Simulation summary

PET-OMat-S (machine-learned potential) run on In2Sc2Se3Te3 (Imm2) finished: mean atomic volume = 30 Å3/atom
PET-OMat-S (machine-learned potential) run on SnGeSi₄ (Cm, No. 8), P_Si (site 3 of 8), 1/24 substitution finished: substitution energy E_sub = -0.1 eV